Calculated properties

HSE06 on r2SCAN geometries predicts that an In atom (neighbours O at 2.05, 2.11, 2.12, 2.27 and 2.33 Å; nearest metal Zn at 3.10 Å; 2.47 Å from the defect) at interstitial H (charge 0; as H on metal; nearest metals Zn at 1.8 Å, Zn at 2.4 Å, Ga at 2.4 Å, In at 2.5 Å and In at 2.9 Å) in non-crystalline InGaZnO4 (remark: a learned potential made the glass; this form is never the stable one in HSE06) has a N_s↑ − N_s↓ in the atom's PAW sphere of -0.004 electrons, a p-orbital spin population in the atom's PAW sphere of -0.001 electrons and a d-projected spin population within the atomic PAW sphere of 0.003 electrons.